DFT results

At the DFT-r2SCAN level, the Cl-N pair (Cl off-centre on a vacant Ru site and interstitial N) in Ru [#194] (96-site cell, pair separation 2.50 Å, no common host neighbours, Cl with 3 and N with 5 Ru neighbours) (remark: not checked against measurements; may include binding to the vacancy beside Cl; the interaction reaches far, so further shells and periodic images may matter) shows a binding energy (positive for attraction) of 1.074 eV.
At the RPBE on r2SCAN+rVV10 geometries level, one Re atom on free-standing pristine monolayer 1T-SnS2 (remark: the same calculation in r2SCAN+rVV10 missed its lab check; a lower state that displaces an atom of the sheet isn't counted) shows a binding energy at the most stable site, relative to the free atom (positive = bound) of 5.12 eV.
According to DFT-r2SCAN, the H-N pair (interstitial H and interstitial N) in Nb [Im-3m] (108-site supercell, 3.38 Å apart, sharing 1 host neighbour, H beside 4 Nb, N beside 6 Nb) (remark: not checked against measurements; the interaction reaches far, so further shells and periodic images may matter) has a binding energy (positive for attraction) of 0.005 eV.
At the HSE06-D3(BJ) on r2SCAN+rVV10 geometries level, one F atom on free-standing monolayer H-phase WS<sub>2</sub> with the closest cross-face pair of S vacancies (remark: barely checked against measurements) shows a binding energy at the most stable site (relative to the free atom, positive if bound) of 3.92 eV, an E<sub>ads</sub>(½ F<sub>2</sub>) at the deepest site of -3.16 eV and a lowest-energy-site energy relative to adsorption on the pristine layer of -2.88 eV.
According to HSE06+rVV10 on r2SCAN+rVV10 geometries, one vanadium atom on an unsupported 1T-phase SnS<sub>2</sub> monolayer with one sulfur vacancy on the upper side (remark: the same calculation in r2SCAN+rVV10 missed its lab check; a lower state that displaces an atom of the sheet isn't counted) has a binding energy at the most stable site, relative to the free atom (positive = bound) of 5.45 eV and a most favorable site energy, adatom on the perfect sheet as reference of -1.41 eV.
According to DFT-r2SCAN, the Ta-N pair (Ta on Mo's site and interstitial N) in Mo [#229] (separated by 3.55 Å, 2 host atoms adjacent to both, 6 Mo around N, 108-site supercell) (remark: not checked against measurements) has a binding energy (positive for attraction) of 0.040 eV.
According to r2SCAN+rVV10, single Al atom on freestanding pristine monolayer PtS<sub>2</sub> in the 1T phase (remark: this method missed its lab check; at its deepest site the atom has taken the place of one Pt, which it pushed off) has a binding energy at the most stable site, relative to the free atom (positive = bound) of 4.61 eV and a relative energy of the deepest site (zero: Al atom in its bulk) of -0.87 eV.
At the r2SCAN+rVV10 level, one In adatom on free-standing monolayer 1H-MoS<sub>2</sub> with two S vacancies, one per face at the closest possible separation, under 6% biaxial tensile strain (remark: this method missed its lab check) shows a binding energy at the most stable site, relative to the free atom (positive = bound) of 3.64 eV, a relative energy of the deepest site (zero: In atom in its bulk) of -0.99 eV and a most favorable site energy, adatom on the perfect sheet as reference of -1.33 eV.
At the RPBE on rescaled r2SCAN geometries level, the Al-F pair (Al on Ir's site and F off-centre on a vacant Ir site) in Ir [#225] (108-site supercell, pair separation 4.23 Å, lattice-site separation 3.85 Å, no common host neighbors, F coordinated by 3 Ir) (remark: the same calculation in r2SCAN missed its lab check on indium's pairs in Cu and Ag; may include binding to the vacancy beside F) shows a binding energy (positive for attraction) of -0.144 eV.
According to HSE06-D3(BJ) on r2SCAN+rVV10 geometries, one O atom on unsupported pristine monolayer WSe<sub>2</sub> in the 1H phase (remark: barely checked against measurements; a lower site may be missing) has a binding energy at the most stable site (relative to the free atom, positive if bound) of 2.68 eV and an E<sub>ads</sub>(½ O<sub>2</sub>) at the deepest site of 0.00 eV.
According to PBEsol on rescaled r2SCAN geometries, the Al-Al pair (Al on Si's site) in NiSi [Pnma] (MnP type structure, 96-site supercell, 2.98 Å apart, on lattice sites 3.16 Å apart, sharing 2 host neighbours) (remark: not checked against measurements) has a binding energy (positive for attraction) of 0.008 eV.
According to RPBE on r2SCAN+rVV10 geometries, Ca adatom on freestanding 1H-MoS<sub>2</sub> (monolayer) with a triple S-column vacancy around one ring (remark: the same calculation in r2SCAN+rVV10 missed its lab check; a lower state that displaces an atom of the sheet isn't counted) has a binding energy at the most stable site, relative to the free atom (positive = bound) of 3.93 eV and a most favorable site energy, adatom on the perfect sheet as reference of -3.18 eV.
According to r2SCAN+rVV10, one Ti atom on free-standing pristine monolayer 1H-MoTe2 (remark: this method missed its lab check; at its deepest site the atom has taken the place of one Mo, which it pushed off) has a binding energy at the most stable site, relative to the free atom (positive = bound) of 4.39 eV and a relative energy of the deepest site (zero: Ti atom in its bulk) of 0.49 eV.
According to rev-vdW-DF2 on r2SCAN+rVV10 geometries, one B atom on unsupported pristine monolayer WS<sub>2</sub> in the 1H phase (remark: barely checked against measurements; a lower state that displaces an atom of the sheet isn't counted) has a binding energy at the most stable site (relative to the free atom, positive if bound) of 2.03 eV.
At the PBEsol on rescaled r2SCAN geometries level, the Si-O pair (Si on Al's site and interstitial O) in RuAl [#221] (CsCl-type, 108 sites, 1.74 Å separation, no host atom shared as a neighbour, O surrounded by 1 Al and 4 Ru) (remark: not checked against measurements) shows a binding energy (positive for attraction) of -0.353 eV.
According to rev-vdW-DF2 on r2SCAN+rVV10 geometries, a lone Bi atom on free-standing graphene with a triangular tetravacancy (central C and its three neighbours missing) singly H-terminated at its 6 rim sites (remark: the same calculation in r2SCAN+rVV10 missed its lab check) has a binding energy at the most stable site, relative to the free atom (positive = bound) of 0.62 eV and a most favorable site energy, adatom on the perfect sheet as reference of -0.44 eV.
According to HSE06+rVV10 on r2SCAN+rVV10 geometries, single Cd atom on unsupported graphene with a six-carbon hole (one ring) functionalized with F, one per rim atom on all 6 rim atoms (remark: the same calculation in r2SCAN+rVV10 missed its lab check; a lower state that displaces an atom of the sheet isn't counted; a site away from the opening is lower) has a binding energy at the most stable site, relative to the free atom (positive = bound) of 0.11 eV and a most favorable site energy, adatom on the perfect sheet as reference of 0.06 eV.
According to rev-vdW-DF2 on r2SCAN+rVV10 geometries, one Se atom on free-standing monolayer H-phase MoS<sub>2</sub> with a single S → O substitution in the upper S layer (remark: barely checked against measurements) has a binding energy at the most stable site (relative to the free atom, positive if bound) of 1.62 eV and a lowest-energy-site energy relative to adsorption on the pristine layer of 0.02 eV.
According to PBEsol on rescaled r2SCAN geometries, the Cu-O pair (Cu on Rh's site and interstitial O) in Rh [#225] (separated by 3.17 Å, 2 host atoms adjacent to both, 4 Rh around O, 108-site supercell) (remark: not checked against measurements) has a binding energy (positive for attraction) of 0.050 eV.
At the RPBE on r2SCAN+rVV10 geometries level, one Ga atom on free-standing pristine monolayer 1H-WSe2 (remark: the same calculation in r2SCAN+rVV10 missed its lab check) shows a binding energy at the most stable site, relative to the free atom (positive = bound) of 0.47 eV.
According to rev-vdW-DF2 on r2SCAN+rVV10 geometries, one Zr atom on free-standing monolayer 1H-MoS2 with Re in place of one Mo (remark: the same calculation in r2SCAN+rVV10 missed its lab check; a lower state that displaces an atom of the sheet isn't counted) has a binding energy at the most stable site, relative to the free atom (positive = bound) of 4.00 eV and a most favorable site energy, adatom on the perfect sheet as reference of -0.59 eV.